First-principles data

Formula	Symmetry	Functional	ΔEf [eV per atom]
Li6AgPdGa4Al6	P-62m	BEEF-vdW	-0.28